NbMoN2 in Pmma; LDA; N(E) within ~0.2 eV of EF: 0.449 states/eV per atom
tetragonal Mg2AuAlTe4 in I-42m, no. 121; MACE-MPA-0 (machine-learned potential); ΔEf: -0.60 eV/atom
tetragonal MgTaBi in P4/nmm, no. 129; PET-OMat-S (machine-learned potential); ΔEf: 0.08 eV/atom
Ag7Al in I4/mmm; OFR2; N(E) within ~0.2 eV of EF: 0.284 states/eV per atom
tetragonal ordered Ta0.5Nb0.5Sn2 in I422, no. 97, +4.5% (110) biaxial strain; TM; calculated Eg: 0.00 eV
hexagonal Sr3MnN3 in P63/m, no. 176, -0.5% (0001) biaxial strain; PET-OMat-S (machine-learned potential); strain energy per atom: 0.191 meV/atom; mean in-plane stress (negative in compression): -0.332 GPa
Fe2Co3Cu3 in P-4m2, +2% uniaxial strain along [110]; PET-OMat-S (machine-learned potential); atomic volume: 11.5 Å3/atom
orthorhombic V3InN in Cmcm, no. 63; MACE-MPA-0 (machine-learned potential); atomic volume: 13.4 Å3/atom
Fe2CoGe in F-43m, +1% biaxial strain in the (110) plane; WC; N(E) within ~0.2 eV of EF: 0.468 states/eV per atom; mean Fermi speed: 3.841 10⁵ m/s; spin polarisation near the Fermi level: 31.94 %; maximum local spin moment: 2.638 μB
triclinic V2AgO6 in P-1, no. 2, at 2 gigapascals; PET-OMat-S (machine-learned potential); atomic volume: 11.9 Å3/atom
Te2BiAsCl2 in Cm; HSE06+D3(BJ); calculated lowest direct band-gap energy E_dir: 1.383 eV
trigonal WSi2C3 in P3m1, no. 156, at 6 gigapascals; LAK; N(E) within ~0.4 eV of EF: 0.241 states/eV per atom